Simulation summary

## Sn₂ZrS₄Se₂ in C2/m
r2SCAN+D3(BJ) results
enthalpy of formation: -0.89 eV per atom